At the HSE06 level, a pair made of substitutional manganese on the gallium site and interstitial fluorine in gallium mononitride (GaN) (lowest-energy configuration for each charge state) (remark: not checked against measurements) shows a lowest principal value of the elastic dipole (positive if it expands the crystal) (charge 0) of 5.6 eV, a middle principal value of the elastic dipole (positive if it expands the crystal) (charge 0) of 7.7 eV and a highest principal value of the elastic dipole (positive if it expands the crystal) (charge 0) of 12.3 eV.

At the HSE06 level, interstitial W in monoclinic HfO2 in P21/c (in its lowest form at each charge) (remark: the spin is unsure; not checked against measurements) shows a lowest principal value of the elastic dipole (positive if it expands the crystal) (charge 0) of 5.6 eV, a middle principal value of the elastic dipole (positive if it expands the crystal) (charge 0) of 14.7 eV and a highest principal value of the elastic dipole (positive if it expands the crystal) (charge 0) of 24.2 eV.

At the HSE06 level, Pt on Si's site next to interstitial O in diamond cubic Si in Fd-3m (in its lowest form at each charge) shows a lowest principal value of the elastic dipole (positive if it expands the crystal) (charge -1, Fermi level at the valence band top) of -2.9 eV, a middle principal value of the elastic dipole (positive if it expands the crystal) (charge -1, Fermi level at the valence band top) of 2.3 eV and a highest principal value of the elastic dipole (positive if it expands the crystal) (charge -1, Fermi level at the valence band top) of 19.4 eV.

At the HSE06 level, a pair made of substitutional phosphorus on the silicon site and a silicon vacancy in 4H-carborundum in P63mc, no. 186 (lowest-energy configuration for each charge state) (remark: the spin is unsure; not checked against measurements) shows a lowest principal value of the elastic dipole (positive if it expands the crystal) (charge 0) of -1.8 eV, a middle principal value of the elastic dipole (positive if it expands the crystal) (charge 0) of -0.3 eV and a highest principal value of the elastic dipole (positive if it expands the crystal) (charge 0) of 0.9 eV.

At the DD-r²SCAN level, a pair made of substitutional carbon on the nitrogen site and substitutional zinc on the aluminum site in aluminium nitride (AlN) (lowest-energy configuration for each charge state) (remark: the spin is unsure; not checked against measurements) shows a lowest principal value of the elastic dipole (positive if it expands the crystal) (charge 0) of 4.4 eV, a middle principal value of the elastic dipole (positive if it expands the crystal) (charge 0) of 11.8 eV and a highest principal value of the elastic dipole (positive if it expands the crystal) (charge 0) of 14.2 eV.

At the HSEsol level, a vacancy of O next to a vacancy of Si in α-quartz SiO2 in P3221 (in its lowest form at each charge) (remark: depends on the cell's size; not checked against measurements) shows a lowest principal value of the elastic dipole (positive if it expands the crystal) (charge -2, Fermi level at the valence band top) of -35.9 eV, a middle principal value of the elastic dipole (positive if it expands the crystal) (charge -2, Fermi level at the valence band top) of -19.6 eV and a highest principal value of the elastic dipole (positive if it expands the crystal) (charge -2, Fermi level at the valence band top) of 4.0 eV.

According to HSE06, interstitial rhodium in α-aluminium oxide in R-3c, no. 167 (lowest-energy configuration for each charge state) (remark: the supercell may bias an open shell's anisotropy; not checked against measurements) has a lowest principal value of the elastic dipole (positive if it expands the crystal) (charge +2, Fermi level at the valence band top) of 15.4 eV, a middle principal value of the elastic dipole (positive if it expands the crystal) (charge +2, Fermi level at the valence band top) of 19.0 eV and a highest principal value of the elastic dipole (positive if it expands the crystal) (charge +2, Fermi level at the valence band top) of 43.9 eV.